| Compound | Symmetry | Theory | Cell volume per atom [A^3/atom] |
|---|---|---|---|
| lithium niobium bismuth oxide Li$_{2}$NbBiO$_{6}$ | R3, No. 146 | PET-MAD-S 1.6+D3(BJ) (machine-learned potential) | 11.5 |